Calculated properties

* *MoO2I2 → *MoOI2 + *O on CH3*-precovered Mo(321), 7.2 CH3* nm⁻², 1.11 nm² cell: rev-vdW-DF2 (remark: the saddle has no imaginary mode on a rigid slab; the layer rearranges into a higher form than its reference, and a lower one may exist; the search may have missed a lower arrangement of the layer) Mo-O distance in the transition state (breaking bond) 2.79 Å, net Bader charge on the adsorbate in the transition state -2.14 e, zero-point correction to the forward barrier -0.01 eV
* the reaction MoO(OH)Br2* + H* → MoOBr2* + H2O* on Mo/Si-terminated tetragonal MoSi2(110): rev-vdW-DF2 (remark: the saddle is only one stage's, and another may be higher; DFT didn't follow the whole path) Mo-O distance in the transition state (breaking bond) 2.18 Å, O-H distance in the transition state (forming bond) 1.28 Å, magnitude of the transition state's imaginary frequency (rigid slab) 1299 cm-1, net Bader charge on the adsorbate in the transition state -0.78 e, zero-point correction to the forward barrier -0.01 eV